DFT results

When La5Tl3 in I4/mcm is calculated with PBEsol, the volume is 31 Å³/atom.